Calculated properties

Within spin-polarised G₀W₀@r²SCAN, spinel nickel orthogermanate (start: r²SCAN) is found to have an energy of the lowest unoccupied d state above the CBM (G0W0 from r2SCAN) of 0.86 eV.

NbWS4 (Pmmn) was studied in rev-vdW-DF2, where its crystallographic density D_x equals 6.00 g/cm³, its formation energy with respect to competing phases equals 9 meV atom⁻¹ and its DOS at the Fermi level equals 0.43 per eV per atom.

BaCaNb4N8 (P-31m) was studied in r2SCAN meta-GGA, where its crystallographic density D_x equals 4.88 g/cm³, its formation energy with respect to competing phases equals -9 meV atom⁻¹ and its cohesive energy per atom equals 6.10 eV/atom.

Within r2SCAN meta-GGA, SnTe3O8 (Ia-3) is found to have a net spin moment of 0.00 μB/atom.

thallium magnesium trifluoride (P6_3/mmc) was studied in r²SCAN+U, scaled to measurement, where its Mn²⁺ luminescence energy from r2SCAN+U equals 2.15 eV.

Ruddlesden-Popper Ba2SnO4 (I4/mmm) was studied in r2SCAN meta-GGA, where its crystallographic density D_x equals 6.59 g/cm³, its formation energy with respect to competing phases equals -31 meV atom⁻¹ and its cohesive energy per atom equals 5.26 eV/atom. Experimentally, Ba2SnO4 (I4/mmm) has a density of 6.4 g/cm³ (nanostructure, experimental, nanocrystalline powder, hydrostatic in toluene).

Within r2SCAN meta-GGA, the (510) Ti3Pt7 surface (C2/m) is found to have a surface formation energy of 1.82 J m⁻².

Within r2SCAN meta-GGA, Li3Rh2Ga (Fddd) is found to have a calculated E_g of 0.00 eV.

Within r2SCAN meta-GGA, Pa2PtAl3 (P6_3/mmc) is found to have a B_0 of 127 GPa.

the (100) LiTiIrAl surface (F-43m) was studied in r2SCAN meta-GGA, where its surface formation energy equals 1.94 J m⁻².

Within r2SCAN meta-GGA, the (11-2) surface of Y5Nb2O12 (C2/m) is found to have a surface formation energy of 0.91 J m⁻².

ZnGa2GeN4 (I-42m) was studied in derived from a search for surface states (r²SCAN) (remark: may differ on a face or cut of like energy), where its semi-local surface gap normalised to the bulk value, E_g,surf/E_g,bulk equals 88 %.

Within r²SCAN+rVV10, kotoite (trimagnesium diborate) is found to have a net spin moment of 0.00 μB/atom.

cesium hexabromouranate(V) (R-3) was studied in HSE06 hybrid DFT, where its calculated E_g equals 2.94 eV.

Zn2VO4 (P4_122) was studied in r2SCAN meta-GGA, where its G equals 61 GPa and its E-modulus equals 164 GPa.

Within r2SCAN meta-GGA, FeVTe2 (P2_1/c) is found to have a cell volume per atom of 25.1 Å^3/atom.

Within the study of adsorption in HSE06+D4 (starting from r²SCAN's structures), the (110) indium pyrosilicate surface (C2/m) is found to have an OH adsorption energy (HSE06+D4) of 2.093 eV.

Within r²SCAN+rVV10, SrAg3As2 (C2/m) is found to have a B_0 of 70 GPa.

Y8As4S3 (C2/m) was studied in r2SCAN meta-GGA, where its calculated E_g equals 0.00 eV.

Within PET-MAD, HfZrN2 (R-3m) (temperature: 1600) is found to have a thermal expansion anisotropy (α_max − α_min along the cell axes) from 300 K to 1600 K in MD with a universal potential of 0.0 ×10⁻⁶ K⁻¹.

TiV2O4 (P-1) was studied in r²SCAN+U, where its maximum local magnetic moment equals 1.77 μB, its saturation magnetization equals 0.00 T and its energy of the lowest non-ferromagnetic order relative to the ferromagnetic state equals -69 meV per magnetic atom.

Within r2SCAN meta-GGA, Sc8ReAu2 (C2/m) is found to have a minimum site-exchange energy of two unlike atoms of 0.70 eV.

Fe13Ge3 (Pm-3m) was studied in r2SCAN meta-GGA, where its G equals 33 GPa and its E-modulus equals 91 GPa.

Within GW (G₀W₀@r²SCAN), tricalcium dinitride (R-3c) is found to have a calculated E_g of 1.89 eV. In the lab, Ca3N2 (α, anti-bixbyite, Ia-3) shows a band gap of 1.55 eV.